Computed values

[DFT-PBEsol] HgCoC4N4Se4 (I-4, tetragonal), +0.8% biaxial strain in the (001) plane (remark: doubtful: it relaxed to a cell whose proportions differ from the given one's by over 8%): net magnetic moment = 0.21 μB/atom